| compound | symmetry | case | theory | remark | result |
|---|---|---|---|---|---|
| Sn3Ge5 | P-4m2, tetragonal | - | PBEsol | - | density of states within about 0.4 eV of the Fermi level 0.094 states/eV per atom |
| (100) CaRuB surface | P4/nmm, tetragonal | film thickness 9.9 Å | HSE06 | doubtful: it includes the strain energy of another functional's geometry | surface energy 1.4 J/m2 |
| Hf2S | P63/mmc | - | LDA | - | density of states within about 0.4 eV of the Fermi level 0.504 states/eV per atom |
| Bi2CN17 | P1, triclinic | close dopant pair | r2SCAN+D3(BJ) | doubtful: the reference from which the result counts may be unsound | interaction energy of the pair (negative for attraction) -1.565 eV |
| LiO2 | Pbca | (001) surface, 3.7 Å film | SevenNet-0 (machine-learned potential) | doubtful | surface energy 0.4 J/m2 |
| Sc4Ru2GaSn | R-3m, rhombohedral | substitutional Pb on the Sn site, sublattice concentration 1/4 | HSE06 | - | density of states within about 0.4 eV of the Fermi level 0.400 states/eV per atom |
| NbAu | Cmme, orthorhombic | substitutional vanadium on the Nb site, sublattice concentration 1/16 | PET-OMat-S (machine-learned potential) | - | substitution energy 0.3 eV |
| TaMo3ReS10 | Cm, monoclinic | - | rVV10 | - | volume 19 Å³/atom |